Computed values

crystal	space group	method	result
BiNb2O6F	#74	HSE06	calculated minimum direct band gap 3.59 eV; calculated E_g (with SOC) 3.18 eV
beta-Rb2C2O4	-	the study of doping limits (r2SCAN, against HSE06's band edges)	n-type doping limit below the conduction band minimum 1.32 eV; p-type dopability limit above the valence band edge 1.38 eV